{"compound": "Zn4SSeTe2", "space_group": "Pm", "method": "PBEsol", "mean distance from the Zn site to its 4 nearest neighbours [Å]": 2.512}